Calculations on ScCo2KF8 (C2/m) with r2SCAN+U yield a Co–F nearest-neighbor distance of 1.98 Å, a Sc–F nearest-neighbor distance of 2.00 Å and a K–F nearest-neighbor distance of 2.58 Å.
With r2SCAN+rVV10, we obtain for BiYSr (I4/mmm) an electric field gradient Vzz at Sr of -2.85 ×10²¹ V/m², a Sr-site field-gradient asymmetry parameter of 0.00, an abs(CQ) for Sr of 21.0 MHz, a highest NQR transition frequency for Sr of 3.50 MHz, an electric field gradient Vzz at Y of -6.23 ×10²¹ V/m² and an Y-site field-gradient asymmetry parameter of 0.46.